First-principles data

Calculations on C$_{14}$H$_{6}$K$_{2}$O$_{18}$Tb$_{2}$ (space group P-1, no. 2) with r²SCAN+rVV10 yield an effective hole mass along a direction 2° from the a axis of 3.4 m_e and a hole effective mass m$_{h}$* at 15° from [010] of 17 m_e.